[ωB97X-D3(BJ)] gaseous TaCl4(dmp), name: tetrachloro(3-dimethylaminopropyl)tantalum: min. Ta-Cl distance (centre to ligand) = 2.280 Å, longest Ta–Cl distance from the central atom to a ligand = 2.351 Å, distance from central Ta to ligand C = 2.183 Å, Ta–N interatomic distance = 2.440 Å, min ∠C-Ta-Cl = 85 degrees, ∠(C–Ta–Cl)_max = 154 degrees
[ωB97X-D3(BJ)] gaseous TaCl3(OiPr)⁻, singlet, anion of: trichloro(isopropoxo)tantalum: min. Ta-Cl distance (centre to ligand) = 2.372 Å, longest Ta–Cl distance from the central atom to a ligand = 2.398 Å, Ta–O interatomic distance = 1.873 Å, smallest ∠(Cl–Ta–Cl) = 88 degrees, largest Cl–Ta–Cl bond angle = 178 degrees, min ∠Cl-Ta-O = 89 degrees